When a Si atom (bonded to 1 H at 1.49 Å and 3 Si at 2.34 to 2.39 Å; 0.9 Å into the Si from the interface) in a stack of SiO$_2$ layer on the (001) surface of silicon is calculated with hybrid DFT (HSE06) (remark: one small model of the interface), the ground-state intrinsic atomic orbital (IAO) charge on the silicon atom is 0.00 e. When a Si atom (bonded to 1 N at 1.78 Å and 2 C at 1.91 to 1.94 Å; 0.0 Å from the defect's centre; 0.7 Å into the 4H-SiC from the interface) at a Si dangling bond (backed by two C and one N) (charge 0; spin moment 1 μB; 0.7 Å into the 4H-SiC from the interface) in a stack of SiO$_2$/4H-SiC(11$\bar{2}$0) structure after nitridation is calculated with hybrid DFT (HSE06) (remark: one small model of the interface), the ground-state intrinsic atomic orbital (IAO) charge on the silicon atom is 0.86 e.